DFT results

MoPd8 (space group I4/mmm), -1.5% biaxial strain in the (001) plane by GFN1-xTB (tight binding) => volume 15.9 Å³/atom
CaGeTe2 (space group Fd-3m) by GGA-PBEsol => volume 28.7 Å³/atom
rhombohedral Sc2FeVO6 (space group R3, No. 146), (0001) plane strained biaxially by -1.6% by rMS-RPBEl => magnetic moment 0.42 μB/atom
tetragonal PuB6 (plutonium hexaboride) (space group P4/mmm, No. 123) by rVV10 => magnetic moment 0.00 μB/atom
La2Ni17 (space group R-3m), on the lattice of La2Fe17 by HSE12s => calculated band gap 0.00 eV
Ca5Pb4Al (space group P4/mmm) by HSE06 hybrid DFT => volume 29.2 Å³/atom
rhombohedral Pb2LaTaO6 (space group R-3, No. 148) by GGA-PBEsol => shear modulus (Hill average) 41.06 GPa, Young's modulus (Hill average) 109.0 GPa, elastic constant C11 174.9 GPa, elastic constant C12 102.3 GPa, elastic constant C13 68.07 GPa
cubic ScPd2Cd (space group Fm-3m, No. 225) by r2SCAN meta-GGA => reflectance at 589 nm 38.96 %, refractive index at 589 nm 1.972, extinction coefficient at 589 nm 2.022, refractive index at 193 nm 1.046, extinction coefficient at 193 nm 1.831